Calculated properties

We ran DFT-PBE on an antimony-on-tellurium substitution (Sb_Te) in AlNaSTe in Pmm2 (sublattice concentration 1/8) and found that its net spin magnetic moment per cell is 0.926 μB and its maximum spin magnetic moment on a single atom is 0.622 μB.
When a zinc-on-platinum substitution (Zn_Pt) in NiPtCo2 in Pmmm (x_Zn = 12.5%) is calculated with DFT-PBEsol, the cell parameter a is 2.560 Å, the b-axis lattice constant is 3.592 Å, the lattice parameter c is 5.079 Å, the doped-site bond distance d_avg, averaged over the 12 nearest neighbours is 2.574 Å and the volumetric strain based on volume per atom is -0.626 %.
When an iodine-on-chlorine substitution (I_Cl) in ordered AcOBr0.5Cl0.5 in P4mm (sublattice concentration 1/4) is calculated with DFT (r2SCAN), the ΔE_sub is 1.40 eV.
We ran DFT-PBE on a (0 0 1)-oriented surface of CoFe2O3 in I4/mmm (19.0 Å thick film) and found that its net magnetic moment μ is 1.83 μB/atom.